DFT results

α-cristobalite SiO2(101) with 4.9 single silanols per nm², reaction O-H* + SiH3(NiPr2) → O-SiH2(NiPr2)* + H2 (first ligand exchange), 1.63 nm² cell / transition-state theory on HSE06-D3(BJ)//r²SCAN+rVV10 with a CCSD(T) cluster correction (remark: r2SCAN+rVV10 missed its lab check on barriers) / log10 of the rate constant of crossing the barrier in s⁻¹ (from the adsorbed state, 100 °C) -10.8 / log10 of the rate constant of crossing the barrier in s⁻¹ (from the adsorbed state, 200 °C) -6.0 / log10 of the rate constant of crossing the barrier in s⁻¹ (from the adsorbed state, 300 °C) -2.9 / log10 of the rate constant of crossing the barrier in s⁻¹ (from the adsorbed state, 400 °C) -0.7
otherwise H-covered Si(001)-2×1, with its top two layers of Ge, reaction Cl* + H* → HCl(g) (recombinative desorption; both atoms leave one Ge atom) with both atoms from the first of two neighbouring top atoms that aren't dimerised (GeH-Cl and GeH-H), 2.36 nm² cell / transition-state theory on ωB97M-V//r²SCAN+rVV10 (remark: r2SCAN+rVV10 missed its lab check on barriers) / log10 of the rate constant of crossing the barrier in s⁻¹ (400 °C) -1.8 / log10 of the rate constant of crossing the barrier in s⁻¹ (600 °C) 1.8 / log10 of the rate constant of crossing the barrier in s⁻¹ (800 °C) 4.1 / log10 of the rate constant of crossing the barrier in s⁻¹ (1000 °C) 5.6
otherwise H-passivated Si(001)-2×1 surface, reaction Si2H5* → SiH* + SiH4(g) (elimination from an adsorbed fragment; the group's SiH3 leaves with one of its own H atoms) at the two atoms of one dimer (Si-Si2H5 and Si-H), in-plane supercell area 2.36 nm² / transition-state theory on ωB97M-V//r²SCAN+rVV10 (remark: not checked against measurements; the products lie above the transition state) / log10 of the rate constant of crossing the barrier in s⁻¹ (400 °C) 0.5 / log10 of the rate constant of crossing the barrier in s⁻¹ (600 °C) 3.4 / log10 of the rate constant of crossing the barrier in s⁻¹ (800 °C) 5.3 / log10 of the rate constant of crossing the barrier in s⁻¹ (1000 °C) 6.6